Calculations on a N dopant on an O site (site 2 of 4) in cupric selenate in P-1 (substitution level 1/24) with r2SCAN meta-GGA yield a net spin moment of the cell of 5 μB and a largest spin moment on one atom of 0.701 μB.